First-principles data

Calculations on a Ba atom occupying a Hf lattice site paired with a vacant O site (Ba_Hf–Va_O) in monoclinic hafnium dioxide (charge -1, spin 1/2, on the O site with 3 Hf at a mean 2.08 Å, about C1 symmetry, nucleus: O with 4 Hf at 2.17 to 2.27 Å, 2.19 Å from the atom with the most spin) with DFT-HSE06 yield a principal ¹⁷O hyperfine value (smallest in size) of -20.0 MHz, a principal ¹⁷O hyperfine value (middle in size) of -20.4 MHz, a principal ¹⁷O hyperfine value (largest in size) of -38.6 MHz and a core-polarization part of the isotropic ¹⁷O hyperfine coupling of 3.90 MHz.